compound; system; theory; remark; result
amorphous gallium zinc oxide with an atomic Ga:Zn ratio of 5:1; "O atom (neighbours Ga at 1.82 Å (which has 4 O), Ga at 1.83 Å (4 O), Zn at 2.11 Å (5 O); 2.65 Å from the defect) at an O vacancy (charge +2; the missing O was bonded to 3 Ga; nearest metals Ga at 2.3 Å, Ga at 2.3 Å, Ga at 2.6 Å, Ga at 2.8 Å and Ga at 3.5 Å), 1 eV line broadening, absolute energy scale set by the measured peak of ZnO"; LAK with a full core hole on r²SCAN geometries; "not checked against measurements; a learned potential made the glass"; "peak cross-section of the O K-edge absorption (1st of 2 peaks) 0.97 Mb; peak cross-section of the O K-edge absorption (2nd of 2 peaks) 0.53 Mb"
amorphous indium gallium oxide with an atomic In:Ga ratio of 1:1; O atom (neighbours Ga at 1.94 Å (which has 4 O), Ga at 1.97 Å (5 O), In at 2.04 Å (4 O)), non-defective cell, melt-quench realization 7, spectrum broadened by 1 eV, photon energies calibrated using the experimental ZnO peak; LAK with a full core hole on r²SCAN geometries; "not checked against measurements; a learned potential made the glass"; "peak cross-section of the O K-edge absorption (1st of 3 peaks) 0.40 Mb; peak cross-section of the O K-edge absorption (2nd of 3 peaks) 0.90 Mb; peak cross-section of the O K-edge absorption (3rd of 3 peaks) 0.80 Mb"
amorphous indium zinc oxide with an atomic In:Zn ratio of 1:5; O atom (neighbours Zn at 1.94 Å (which has 4 O), Zn at 1.96 Å (4 O), Zn at 1.96 Å (4 O), Zn at 2.03 Å (5 O)), non-defective cell, melt-quench realization 5, spectrum broadened by 1 eV, photon energies calibrated using the experimental ZnO peak; r²SCAN with half a core hole; "not checked against measurements; a learned potential made the glass"; "peak cross-section of the O K-edge absorption (1st of 3 peaks) 1.06 Mb; peak cross-section of the O K-edge absorption (2nd of 3 peaks) 1.31 Mb; peak cross-section of the O K-edge absorption (3rd of 3 peaks) 0.60 Mb"
amorphous In-Ga-Zn-O (In:Ga:Zn = 2:1:2); O atom (neighbours Ga at 1.89 Å (which has 4 O), In at 2.20 Å (5 O), In at 2.23 Å (6 O), In at 2.35 Å (5 O)), non-defective cell, melt-quench realization 5, spectrum broadened by 1 eV, photon energies calibrated using the experimental ZnO peak; r²SCAN with a full core hole; "not checked against measurements; a learned potential made the glass"; "peak cross-section of the O K-edge absorption (1st of 3 peaks) 1.05 Mb; peak cross-section of the O K-edge absorption (2nd of 3 peaks) 0.59 Mb; peak cross-section of the O K-edge absorption (3rd of 3 peaks) 0.52 Mb"
amorphous indium gallium oxide with an atomic In:Ga ratio of 2:1; "O atom (of a hydroxyl; neighbours In at 2.13 Å (which has 6 O), In at 2.16 Å (6 O); H at 0.985 Å; 0.98 Å from the defect) at interstitial H (charge +1; as a hydroxyl; nearest metals In at 2.5 Å, In at 2.6 Å, In at 2.7 Å, In at 2.7 Å and Ga at 3.2 Å), 1 eV line broadening, absolute energy scale set by the measured peak of ZnO"; r²SCAN with half a core hole; "not checked against measurements; a learned potential made the glass"; "peak cross-section of the O K-edge absorption (1st of 2 peaks) 0.70 Mb; peak cross-section of the O K-edge absorption (2nd of 2 peaks) 1.25 Mb"
amorphous Ga-Zn oxide (Ga:Zn = 1:2); O atom (neighbours Ga at 1.83 Å (which has 4 O), Ga at 1.83 Å (4 O), Ga at 2.08 Å (5 O)), defect-free, quenched sample 1, 1 eV broadening, energy scale calibrated to ZnO's measured peak; LAK with a full core hole on r²SCAN geometries; "not checked against measurements; a learned potential made the glass"; "peak cross-section of the O K-edge absorption (1st of 3 peaks) 1.15 Mb; peak cross-section of the O K-edge absorption (2nd of 3 peaks) 0.68 Mb; peak cross-section of the O K-edge absorption (3rd of 3 peaks) 0.65 Mb"
amorphous indium zinc oxide with an atomic In:Zn ratio of 2:1; O atom (neighbours Zn at 1.91 Å (which has 4 O), Zn at 1.93 Å (4 O), In at 2.10 Å (6 O)), non-defective cell, melt-quench realization 5, spectrum broadened by 1 eV, photon energies calibrated using the experimental ZnO peak; LAK with a full core hole on r²SCAN geometries; "not checked against measurements; a learned potential made the glass"; "peak cross-section of the O K-edge absorption (1st of 4 peaks) 0.86 Mb; peak cross-section of the O K-edge absorption (2nd of 4 peaks) 0.74 Mb; peak cross-section of the O K-edge absorption (3rd of 4 peaks) 0.55 Mb; peak cross-section of the O K-edge absorption (4th of 4 peaks) 0.43 Mb"
amorphous In-Ga-Zn-O (In:Ga:Zn = 2:1:3); O atom (neighbours Ga at 1.93 Å (which has 4 O), Zn at 1.95 Å (4 O), Zn at 2.07 Å (4 O), In at 2.38 Å (6 O)), defect-free, quenched sample 6, rearranged to a lower-energy structure, broadened by 1 eV, energy axis aligned to the experimental ZnO peak; r²SCAN with a full core hole; "not checked against measurements; a learned potential made the glass"; "peak cross-section of the O K-edge absorption (1st of 4 peaks) 1.46 Mb; peak cross-section of the O K-edge absorption (2nd of 4 peaks) 0.79 Mb; peak cross-section of the O K-edge absorption (3rd of 4 peaks) 0.35 Mb; peak cross-section of the O K-edge absorption (4th of 4 peaks) 0.36 Mb"
amorphous In-Ga-Zn oxide (In:Ga:Zn = 3:1:1); O atom (neighbours Ga at 1.91 Å (which has 5 O), In at 2.07 Å (5 O), In at 2.15 Å (6 O)), defect-free, quenched sample 5, 1 eV broadening, energy scale calibrated to ZnO's measured peak; r²SCAN with half a core hole; "not checked against measurements; a learned potential made the glass"; "peak cross-section of the O K-edge absorption (1st of 4 peaks) 0.80 Mb; peak cross-section of the O K-edge absorption (2nd of 4 peaks) 0.95 Mb; peak cross-section of the O K-edge absorption (3rd of 4 peaks) 0.84 Mb; peak cross-section of the O K-edge absorption (4th of 4 peaks) 0.50 Mb"
amorphous In-Ga-Zn oxide (In:Ga:Zn = 3:1:2); O atom (neighbours Ga at 1.86 Å (which has 4 O), Zn at 1.86 Å (4 O), In at 2.18 Å (6 O)), defect-free, quenched sample 6, 1 eV broadening, energy scale calibrated to ZnO's measured peak; r²SCAN with a full core hole; "not checked against measurements; a learned potential made the glass"; "peak cross-section of the O K-edge absorption (1st of 3 peaks) 1.15 Mb; peak cross-section of the O K-edge absorption (2nd of 3 peaks) 0.78 Mb; peak cross-section of the O K-edge absorption (3rd of 3 peaks) 0.37 Mb"
amorphous In-Ga-Zn oxide (In:Ga:Zn = 2:3:1); O atom (neighbours Ga at 1.83 Å (which has 4 O), In at 2.11 Å (6 O), In at 2.19 Å (6 O)), defect-free, quenched sample 3, 1 eV broadening, energy scale calibrated to ZnO's measured peak; LAK with a full core hole on r²SCAN geometries; "not checked against measurements; a learned potential made the glass"; "peak cross-section of the O K-edge absorption (1st of 4 peaks) 1.16 Mb; peak cross-section of the O K-edge absorption (2nd of 4 peaks) 0.79 Mb; peak cross-section of the O K-edge absorption (3rd of 4 peaks) 0.43 Mb; peak cross-section of the O K-edge absorption (4th of 4 peaks) 0.35 Mb"
amorphous In-Ga-Zn oxide (In:Ga:Zn = 1:4:1); O atom (neighbours Ga at 1.82 Å (which has 4 O), Ga at 1.85 Å (4 O), Zn at 2.22 Å (5 O)), defect-free, quenched sample 5, 1 eV broadening, energy scale calibrated to ZnO's measured peak; r²SCAN with a full core hole; "not checked against measurements; a learned potential made the glass"; "peak cross-section of the O K-edge absorption (1st of 3 peaks) 1.20 Mb; peak cross-section of the O K-edge absorption (2nd of 3 peaks) 1.38 Mb; peak cross-section of the O K-edge absorption (3rd of 3 peaks) 0.55 Mb"
amorphous form of In2O3; O atom (neighbours In at 2.05 Å (which has 6 O), In at 2.14 Å (6 O), In at 2.24 Å (7 O), In at 2.57 Å (6 O)), non-defective cell, melt-quench realization 6, spectrum broadened by 1 eV, photon energies calibrated using the experimental ZnO peak; r²SCAN with half a core hole; "not checked against measurements; a learned potential made the glass"; "peak cross-section of the O K-edge absorption (1st of 3 peaks) 1.26 Mb; peak cross-section of the O K-edge absorption (2nd of 3 peaks) 0.96 Mb; peak cross-section of the O K-edge absorption (3rd of 3 peaks) 0.93 Mb"
amorphous In-Ga-Zn-O (In:Ga:Zn = 1:2:1); "O atom (of a hydroxyl; neighbours Ga at 1.89 Å (which has 5 O), Ga at 2.05 Å (5 O); H at 1.001 Å; 1.0 Å from the defect) at interstitial H (charge +1; as a hydroxyl; nearest metals Ga at 2.4 Å, Ga at 2.4 Å, Zn at 2.6 Å, Zn at 2.7 Å and In at 2.8 Å), 1 eV line broadening, absolute energy scale set by the measured peak of ZnO"; LAK with a full core hole on r²SCAN geometries; "not checked against measurements; a learned potential made the glass"; "peak cross-section of the O K-edge absorption (1st of 2 peaks) 0.95 Mb; peak cross-section of the O K-edge absorption (2nd of 2 peaks) 1.58 Mb"
amorphous gallium zinc oxide with an atomic Ga:Zn ratio of 1:1; O atom (neighbours Ga at 1.84 Å (which has 4 O), Zn at 2.01 Å (4 O), Zn at 2.04 Å (4 O), Ga at 2.22 Å (5 O)), non-defective cell, melt-quench realization 7, spectrum broadened by 1 eV, photon energies calibrated using the experimental ZnO peak; r²SCAN with half a core hole; "not checked against measurements; a learned potential made the glass"; "peak cross-section of the O K-edge absorption (1st of 3 peaks) 1.36 Mb; peak cross-section of the O K-edge absorption (2nd of 3 peaks) 0.56 Mb; peak cross-section of the O K-edge absorption (3rd of 3 peaks) 0.45 Mb"
InGaZnO4 in a low-density amorphous state at 5.53 g/cm³; O atom (neighbours Ga at 1.84 Å (which has 4 O), In at 2.07 Å (5 O), In at 2.15 Å (5 O)), non-defective cell, melt-quench realization 6, spectrum broadened by 1 eV, photon energies calibrated using the experimental ZnO peak; LAK with a full core hole on r²SCAN geometries; "not checked against measurements; a learned potential made the glass"; "peak cross-section of the O K-edge absorption (1st of 3 peaks) 0.87 Mb; peak cross-section of the O K-edge absorption (2nd of 3 peaks) 0.75 Mb; peak cross-section of the O K-edge absorption (3rd of 3 peaks) 0.44 Mb"
amorphous In-Ga-Zn-O (In:Ga:Zn = 2:2:1); O atom (neighbours Ga at 1.91 Å (which has 5 O), Zn at 2.08 Å (4 O), In at 2.16 Å (6 O), In at 2.17 Å (6 O)), non-defective cell, melt-quench realization 7, spectrum broadened by 1 eV, photon energies calibrated using the experimental ZnO peak; LAK with a full core hole on r²SCAN geometries; "not checked against measurements; a learned potential made the glass"; "peak cross-section of the O K-edge absorption (1st of 3 peaks) 1.22 Mb; peak cross-section of the O K-edge absorption (2nd of 3 peaks) 0.74 Mb; peak cross-section of the O K-edge absorption (3rd of 3 peaks) 0.82 Mb"
amorphous indium zinc oxide with an atomic In:Zn ratio of 1:3; O atom (neighbours Zn at 1.92 Å (which has 4 O), Zn at 1.94 Å (4 O), Zn at 1.96 Å (4 O), Zn at 2.25 Å (5 O)), defect-free, quenched sample 5, rearranged to a lower-energy structure, broadened by 1 eV, energy axis aligned to the experimental ZnO peak; r²SCAN with half a core hole; "not checked against measurements; a learned potential made the glass"; "peak cross-section of the O K-edge absorption (1st of 3 peaks) 1.08 Mb; peak cross-section of the O K-edge absorption (2nd of 3 peaks) 0.70 Mb; peak cross-section of the O K-edge absorption (3rd of 3 peaks) 0.52 Mb"
amorphous In-Zn oxide (In:Zn = 1:2); O atom (neighbours Zn at 1.97 Å (which has 4 O), Zn at 2.03 Å (4 O), In at 2.05 Å (4 O), Zn at 2.05 Å (4 O)), defect-free, quenched sample 5, 1 eV broadening, energy scale calibrated to ZnO's measured peak; r²SCAN with a full core hole; "not checked against measurements; a learned potential made the glass"; "peak cross-section of the O K-edge absorption (1st of 2 peaks) 0.99 Mb; peak cross-section of the O K-edge absorption (2nd of 2 peaks) 0.81 Mb"
amorphous In-Ga-Zn-O (In:Ga:Zn = 2:1:1); "O atom (neighbours Ga at 1.89 Å (which has 3 O), Zn at 1.98 Å (4 O), In at 2.09 Å (5 O); 2.6 Å from the defect) at an O vacancy (charge 0; the missing O was bonded to 2 In and 1 Ga; nearest metals Ga at 1.6 Å, In at 1.7 Å, In at 2.2 Å, Zn at 3.8 Å and In at 3.9 Å), 1 eV line broadening, absolute energy scale set by the measured peak of ZnO"; r²SCAN with half a core hole; "not checked against measurements; a learned potential made the glass"; "peak cross-section of the O K-edge absorption (1st of 4 peaks) 0.67 Mb; peak cross-section of the O K-edge absorption (2nd of 4 peaks) 0.83 Mb; peak cross-section of the O K-edge absorption (3rd of 4 peaks) 1.12 Mb; peak cross-section of the O K-edge absorption (4th of 4 peaks) 0.58 Mb"
amorphous In-Ga-Zn-O (In:Ga:Zn = 3:2:1); "O atom (neighbours In at 2.06 Å (which has 4 O), In at 2.21 Å (5 O), In at 2.21 Å (6 O), In at 2.37 Å (6 O); 2.76 Å from the defect) at an O vacancy (charge +2; the missing O was bonded to 4 In; nearest metals In at 2.2 Å, In at 2.4 Å, In at 2.5 Å, In at 2.5 Å and In at 3.0 Å), 1 eV line broadening, absolute energy scale set by the measured peak of ZnO"; r²SCAN with a full core hole; "not checked against measurements; a learned potential made the glass"; "peak cross-section of the O K-edge absorption (1st of 3 peaks) 0.97 Mb; peak cross-section of the O K-edge absorption (2nd of 3 peaks) 0.86 Mb; peak cross-section of the O K-edge absorption (3rd of 3 peaks) 0.39 Mb"
amorphous In-Ga-Zn-O (In:Ga:Zn = 1:3:6); "O atom (of a hydroxyl; neighbours Zn at 1.97 Å (which has 4 O), Zn at 2.07 Å (4 O), In at 2.34 Å (6 O); H at 0.993 Å; 0.99 Å from the defect) at interstitial H (charge +1; as a hydroxyl; nearest metals Zn at 2.3 Å, Zn at 2.4 Å, Zn at 2.5 Å, Zn at 2.6 Å and In at 2.8 Å), 1 eV line broadening, absolute energy scale set by the measured peak of ZnO"; LAK with a full core hole on r²SCAN geometries; "not checked against measurements; a learned potential made the glass; includes a lasting rearrangement of the glass"; "peak cross-section of the O K-edge absorption (1st of 3 peaks) 1.22 Mb; peak cross-section of the O K-edge absorption (2nd of 3 peaks) 0.46 Mb; peak cross-section of the O K-edge absorption (3rd of 3 peaks) 0.40 Mb"
amorphous In-Zn oxide (In:Zn = 5:1); O atom (neighbours In at 2.08 Å (which has 6 O), In at 2.22 Å (6 O), Zn at 2.25 Å (5 O), In at 2.27 Å (6 O)), defect-free, quenched sample 2, 1 eV broadening, energy scale calibrated to ZnO's measured peak; LAK with a full core hole on r²SCAN geometries; "not checked against measurements; a learned potential made the glass"; "peak cross-section of the O K-edge absorption (1st of 5 peaks) 0.87 Mb; peak cross-section of the O K-edge absorption (2nd of 5 peaks) 0.56 Mb; peak cross-section of the O K-edge absorption (3rd of 5 peaks) 0.68 Mb; peak cross-section of the O K-edge absorption (4th of 5 peaks) 0.82 Mb; peak cross-section of the O K-edge absorption (5th of 5 peaks) 0.36 Mb"
amorphous gallium zinc oxide with an atomic Ga:Zn ratio of 1:5; O atom (neighbours Zn at 1.95 Å (which has 4 O), Zn at 1.95 Å (4 O), Zn at 1.98 Å (4 O), Zn at 2.06 Å (5 O)), non-defective cell, melt-quench realization 2, spectrum broadened by 1 eV, photon energies calibrated using the experimental ZnO peak; r²SCAN with half a core hole; "not checked against measurements; a learned potential made the glass"; "peak cross-section of the O K-edge absorption (1st of 3 peaks) 0.88 Mb; peak cross-section of the O K-edge absorption (2nd of 3 peaks) 1.23 Mb; peak cross-section of the O K-edge absorption (3rd of 3 peaks) 0.77 Mb"